DFT results

Task: estimate the r²SCAN result for BaLaScOsSiO₃ (space group #57).
Answer: ΔEf -2.49 eV/atom